Simulation summary

[DFT (r2SCAN)] AuHf7O16 (space group P1), (110) surface: E_surf = 1.4 J m⁻²
[r²SCAN+rVV10] Ag2CdGeTe3Se (space group Cm, #8), (001) facet (remark: may be polar): E_surf = 0.6 J m⁻²
[DFT (r2SCAN)] calcium platinum boride (CaPt6B4) (space group P-3m1, #164): contribution of {0001} to the surface area of the equilibrium crystal shape (ECS) = 3.5 %
[DFT (r2SCAN)] hafnium zirconium nitride (Hf2ZrN2) (space group R-3m, #166), (01-15) facet: WF = 3.3 eV
[DFT (r2SCAN)] MoIr5 intermetallic (space group Cmmm, #65), (151) facet: E_surf = 2.9 J m⁻²
[r²SCAN+rVV10] BeCdGe2As4 (space group I-4, #82): shear modulus = 42 GPa, Young's modulus = 104 GPa
[DFT (r2SCAN)] Na2ZnSiS4 (space group I-4): total magnetic moment per atom = 0.0 μB/atom
[r²SCAN, from the Fermi surface] Lu2CoAl3 (space group P63/mmc): mean intraband plasma frequency = 2.40 eV
[r²SCAN+rVV10] lanthanum tin antimonide (La10Sn3Sb3) (space group P-62m, #189): volume per atom = 33 A^3/atom
[r²SCAN+rVV10] thorium rhenium boride (ThReB4) (space group Cmmm, #65): shear modulus = 200 GPa, Young's modulus = 473 GPa
[r²SCAN+rVV10] CdI2-type silicon disulfide (space group P-3m1, #164), (0001) facet: E_surf = 0.1 J m⁻²
[DFT (r2SCAN)] FeSiB (space group C2/m, #12): maximum atomic magnetic moment μ_max = 1.08 Bohr magnetons, spontaneous magnetization = 0.00 T, modulus of the electron spin polarization P(EF) = 0.00 %, E(lowest non-FM order) − E(FM) = -43 meV per magnetic atom
[RPBE] Ca6Co6IBr2 (space group P-6m2, #187), (0001) facet: RPBE adsorption energy of H = -0.26 eV, RPBE adsorption energy of S = -0.987 eV, ΔE_H* − ΔE_S* (RPBE) = 0.73 eV
[DFT (r2SCAN)] YAgSnSb (space group P4/nmm): density = 7.46 g/cm3, E_compound − E_competing phases = 101 meV/atom, E_coh = 3.80 eV atom⁻¹, total DOS at the Fermi energy = 0.43 per eV per atom
[DFT (r2SCAN)] Hf7VO16 (space group Fm-3m): volume per atom = 11 A^3/atom
[r²SCAN+rVV10] yttrium manganese sulfide (Y2MnS4) (space group Cmc2_1, #36): E_form = -2.0 eV atom⁻¹
[DFT (r2SCAN)] Zr4CN3 (space group Cmmm): E_form = -1.7 eV atom⁻¹
[hybrid DFT (HSE06)] Ba2La2Se5 (space group Cmce): calculated direct band gap = 2.15 eV, calculated band-gap energy (incl. SOC) = 1.99 eV
[DD-r²SCANH with spin-orbit coupling] Sr3Ge2O7 (space group I4/mmm, #139): calculated electronic band gap = 4.6 eV
[DFT (r2SCAN)] copper palladium sulfide (CuPdS2) (space group Pmna, #53): density = 5.30 g/cm3, E_compound − E_competing phases = 35 meV/atom, E_coh = 3.81 eV atom⁻¹, total DOS at the Fermi energy = 0.29 per eV per atom
[phonons alone in r²SCAN, at 300 K] WMo intermetallic (space group Fd-3m, #227): electron mean free path λ at room temperature (r2SCAN) = 15.1 nm
[DFT (r2SCAN)] LiTbCu2P2 (space group P-3m1), (0001) surface (remark: on (0001), N next to Cu and Li, H to P): final-state energy for NH3 dissociation onto adjacent sites (r2SCAN) = 0.46 eV
[DFT (r2SCAN)] L21 Co2FeAl: lowest E_f (antisite pair) = 0.34 eV
[an optimally tuned hybrid (PBE-based)] Cd5TeSe4 (space group I-4, #82): SR exact-exchange weight from optimal tuning = 32.2 %, second central moment of the Wannier function used in the tuning procedure = 3.01 Å²
[DFT (r2SCAN)] Sm11Mg9Ni4 intermetallic (space group Cmmm, #65): density = 5.75 g/cm3, total DOS at the Fermi energy = 0.86 per eV per atom
[r²SCAN+rVV10] lanthanum copper antimonide (La4Cu3Sb8) (space group I-42m, #121): volume per atom = 26 A^3/atom
[r²SCAN+D4] bismuth aluminum selenide (BiAlSe3) (space group Ama2, #40), (010) facet: E_surf = 0.1 J m⁻²
[DFT (r2SCAN)] strontium bismuth oxide (Sr7Bi3O2) (space group I4/mmm, #139): E_form = -1.7 eV atom⁻¹
[DFT (r2SCAN)] Ti3Al7 intermetallic (space group I4_1/amd, #141): shear modulus = 84 GPa, Young's modulus = 204 GPa
[r²SCAN+rVV10] Sc2GeTe4 (space group R-3m, #166), neutral tellurium vacancy (V_{Te}): ΔM_tot per vacancy = 0.00 Bohr magnetons
[r²SCAN+rVV10] FeTiTe (space group F-43m): total magnetic moment per atom = 0.0 μB/atom
[hybrid DFT (HSE06)] copper magnesium indium sulfide (Cu2MgIn2S5) (space group C222_1, #20): calculated direct band gap = 1.60 eV